{"compound": "CaHf3N4", "space_group": "P63/mmc", "method": "G₀W₀@r²SCAN", "G0W0 quasiparticle lifetime of electrons 2 eV above the Fermi level [fs]": 6.5, "G₀W₀ IMFP for 2 eV electrons [nm]": 4.0, "G₀W₀ IMFP for 5 eV electrons [nm]": 0.81, "hot-hole lifetime at 2 eV (G0W0) [fs]": 4.9, "hot-hole inelastic mean free path λh at 2 eV from one-shot GW [nm]": 2.3}
{"compound": "Ca3RhC4", "space_group": "C2/m", "method": "G₀W₀@r²SCAN", "G0W0 quasiparticle lifetime of electrons 2 eV above the Fermi level [fs]": 3.9, "G₀W₀ IMFP for 2 eV electrons [nm]": 1.5, "G₀W₀ IMFP for 5 eV electrons [nm]": 0.4, "hot-hole lifetime at 2 eV (G0W0) [fs]": 7.7, "hot-hole inelastic mean free path λh at 2 eV from one-shot GW [nm]": 1.2}
{"compound": "Bi3Se2S2", "space_group": "C2/m", "method": "G₀W₀@r²SCAN", "G0W0 quasiparticle lifetime of electrons 2 eV above the Fermi level [fs]": 4.6, "G₀W₀ IMFP for 2 eV electrons [nm]": 1.7, "G₀W₀ IMFP for 5 eV electrons [nm]": 1.4, "hot-hole lifetime at 2 eV (G0W0) [fs]": 17.8, "hot-hole inelastic mean free path λh at 2 eV from one-shot GW [nm]": 4.4}
{"compound": "Au-Cd compound Au2Cd3", "space_group": "I4/mmm", "method": "G₀W₀@r²SCAN", "G0W0 quasiparticle lifetime of electrons 2 eV above the Fermi level [fs]": 18.2, "G₀W₀ IMFP for 2 eV electrons [nm]": 21.2, "G₀W₀ IMFP for 5 eV electrons [nm]": 5.52, "hot-hole lifetime at 2 eV (G0W0) [fs]": 13.7, "hot-hole inelastic mean free path λh at 2 eV from one-shot GW [nm]": 16.7}
{"compound": "Pd2SbTe", "space_group": "P-6m2", "method": "G₀W₀@r²SCAN", "G0W0 quasiparticle lifetime of electrons 2 eV above the Fermi level [fs]": 6.1, "G₀W₀ IMFP for 2 eV electrons [nm]": 4.1, "G₀W₀ IMFP for 5 eV electrons [nm]": 2.2, "hot-hole lifetime at 2 eV (G0W0) [fs]": 8.5, "hot-hole inelastic mean free path λh at 2 eV from one-shot GW [nm]": 3.6}
{"compound": "La5P4Te", "space_group": "Immm", "method": "G₀W₀@r²SCAN", "G0W0 quasiparticle lifetime of electrons 2 eV above the Fermi level [fs]": 13.5, "G₀W₀ IMFP for 2 eV electrons [nm]": 1.1, "G₀W₀ IMFP for 5 eV electrons [nm]": 0.7, "hot-hole lifetime at 2 eV (G0W0) [fs]": 13.3, "hot-hole inelastic mean free path λh at 2 eV from one-shot GW [nm]": 2.65}
{"compound": "ZrNb3C4 (zirconium niobium carbide)", "space_group": "R-3m", "method": "G₀W₀@r²SCAN", "G0W0 quasiparticle lifetime of electrons 2 eV above the Fermi level [fs]": 8.0, "G₀W₀ IMFP for 2 eV electrons [nm]": 3.7, "G₀W₀ IMFP for 5 eV electrons [nm]": 1.51, "hot-hole lifetime at 2 eV (G0W0) [fs]": 12.8, "hot-hole inelastic mean free path λh at 2 eV from one-shot GW [nm]": 9.2}
{"compound": "Mo3B (molybdenum boride)", "space_group": "Cmcm", "method": "G₀W₀@r²SCAN", "G0W0 quasiparticle lifetime of electrons 2 eV above the Fermi level [fs]": 8.3, "G₀W₀ IMFP for 2 eV electrons [nm]": 2.71, "G₀W₀ IMFP for 5 eV electrons [nm]": 0.9, "hot-hole lifetime at 2 eV (G0W0) [fs]": 8.0, "hot-hole inelastic mean free path λh at 2 eV from one-shot GW [nm]": 2.1}